First-principles data

PbCu16Cd8Si7Te8S24 (Cm), (110) surface; DFT-r2SCAN; surface energy 0.4 J/m2
Pd2HfGa (No. 194), (11-20) slab; DFT-PBEsol; surface energy 1.9 J/m2
Hf2Zr4SiBr12 (No. 2), (010) slab; r²SCAN+rVV10; surface energy 0.2 J/m2
MgHg2CdTe4 (No. 121), (102) slab; r²SCAN+rVV10; surface energy 0.3 J/m2
Hf3CN (No. 160), (01-15) slab; DFT-r2SCAN; surface energy 1.8 J/m2
Co2ZrIn (No. 225), (111) slab; DFT-r2SCAN; surface energy 2.3 J/m2
Gd12YCu3O24 (No. 2), (01-1) slab; DFT-r2SCAN (remark: may be polar); surface energy 1.0 J/m2
ScMg2 (No. 164), (10-13) slab; DFT-r2SCAN; surface energy 0.9 J/m2
Pd5Au4Sn (No. 115), (113) slab; DFT-r2SCAN; surface energy 1.3 J/m2
LiMg2CdAlS5 (No. 9), (100) slab; r²SCAN+rVV10 (remark: may be polar); surface energy 0.7 J/m2
Ta3Si2 (No. 121), (211) slab; DFT-r2SCAN; surface energy 2.3 J/m2
GdSeI (No. 59), (001) slab; r²SCAN+rVV10; surface energy 0.1 J/m2
AlWO4 (P-421m), (110) surface; r²SCAN+U; surface energy 1.2 J/m2
Ca2MgMoO6 (No. 14), (010) slab; DFT-r2SCAN; surface energy 1.1 J/m2
KAg3GaTa3O12 (P21/m), (010) surface; DFT-r2SCAN; surface energy 0.9 J/m2
TmAg3Cl6 (No. 148), (10-14) slab; DFT-r2SCAN; surface energy 0.2 J/m2
MgNbRhZn (F-43m), (311) surface; DFT-r2SCAN (remark: may be polar); surface energy 1.8 J/m2
TaNi4IrBi2 (No. 123), (001) slab, nonmagnetic calculation; DFT-r2SCAN; surface energy 0.0 J/m2
HP-Bi2O3 (P31c), (11-21) surface; DFT-r2SCAN; surface energy 0.5 J/m2
ZnBe4Se5 (No. 36), (010) slab; r²SCAN+rVV10; surface energy 0.6 J/m2
Zr3C (No. 166), (10-17) slab; DFT-r2SCAN; surface energy 1.7 J/m2
lead(II) selenite (No. 11), (11-1) slab; r²SCAN+rVV10; surface energy 0.4 J/m2
zinc iodate (No. 205), (110) slab; DFT-r2SCAN (remark: perhaps lowered by a distortion); surface energy 0.3 J/m2
K2BeS2 (Ibam), (110) surface; DFT-r2SCAN; surface energy 0.3 J/m2
KTlAl2As4S10 (No. 1), (21-1) slab; DFT-r2SCAN; surface energy 0.4 J/m2
Rb2Hf3Te7 (No. 176), (10-11) slab; r²SCAN+rVV10; surface energy 0.4 J/m2
Sr16Bi7PdPtSc7O48 (No. 1), (111) slab; DFT-r2SCAN (remark: may be polar); surface energy 1.2 J/m2
CsLaTa2O7 (No. 26), (100) slab; DFT-r2SCAN (remark: may be polar); surface energy 1.4 J/m2
rhombohedral BiAlO3 (No. 161), (11-20) slab; DFT-r2SCAN (remark: perhaps lowered by a distortion); surface energy 1.0 J/m2
K3Ta4N8 (No. 81), (101) slab; DFT-r2SCAN; surface energy 1.2 J/m2
BaLaCuS3 (Pnma), (301) surface; DFT-r2SCAN; surface energy 0.6 J/m2
HgBe2Te3 (Imm2), (010) surface; r²SCAN+rVV10; surface energy 0.4 J/m2